Computed values

At the BEEF-vdW level, I6InRu (C2) shows a largest spin moment on one atom of 0.657 μB.